First-principles data

Formula  Symmetry  Case  Functional  Result  observed
CsTh6Al7Ge2Si9  P-6m2  -  r²SCAN  mass per unit volume 6.26 g cm⁻³; energy above the convex hull of competing phases -1 meV/atom; E_coh 4.93 eV per atom; DOS(E_F) 0.48 per eV per atom  -
Ni3ZnGaAl  Amm2  -  r²SCAN  mass per unit volume 7.97 g cm⁻³; energy above the convex hull of competing phases 12 meV/atom; E_coh 4.08 eV per atom; DOS(E_F) 0.47 per eV per atom  -
CaHoTl2  P4/mmm  -  r²SCAN  mass per unit volume 9.32 g cm⁻³; energy above the convex hull of competing phases 13 meV/atom; DOS(E_F) 0.55 per eV per atom  -
VF4  C2/c  -  r²SCAN+U+rVV10  mass per unit volume 3.28 g cm⁻³; energy above the convex hull of competing phases 27 meV/atom  VF4 (hexagonal): density = 3150 kg/m³
Ga(NO2)3  R-3c  -  r²SCAN  mass per unit volume 2.01 g cm⁻³; energy above the convex hull of competing phases 200 meV/atom; E_coh 3.87 eV per atom  -
CrN  P-6m2  no spin  r²SCAN  mass per unit volume 6.92 g cm⁻³; E_coh 4.62 eV per atom; DOS(E_F) 0.724 per eV per atom  CrN (NaCl type, Fm-3m): density = 6.1 g/cm³ (X-ray density, X-ray powder diffraction), cohesive energy = 5.14 eV per atom
Y2Au2In  P4/mbm  -  r²SCAN  mass per unit volume 9.74 g cm⁻³; energy above the convex hull of competing phases -9 meV/atom; E_coh 4.41 eV per atom; DOS(E_F) 0.63 per eV per atom  -
Hf3MoN6  Ia-3  -  r²SCAN  mass per unit volume 9.76 g cm⁻³; energy above the convex hull of competing phases 84 meV/atom; E_coh 6.70 eV per atom  -
Fe5Co6Ga  Immm  -  r²SCAN  mass per unit volume 8.47 g cm⁻³; energy above the convex hull of competing phases 0 meV/atom; E_coh 4.78 eV per atom; DOS(E_F) 0.18 per eV per atom  -
InZr4N3  P6_3/mmc  -  r²SCAN  mass per unit volume 7.36 g cm⁻³; energy above the convex hull of competing phases -3 meV/atom; E_coh 6.53 eV per atom; DOS(E_F) 0.25 per eV per atom  -
K3Sr16Sm5Sb2S22  Cm  -  r²SCAN+rVV10  mass per unit volume 4.05 g cm⁻³; energy above the convex hull of competing phases 34 meV/atom  -
HfTiNbSnB5  Cmcm  -  r²SCAN  mass per unit volume 7.86 g cm⁻³; energy above the convex hull of competing phases 105 meV/atom; E_coh 6.56 eV per atom; DOS(E_F) 0.20 per eV per atom  -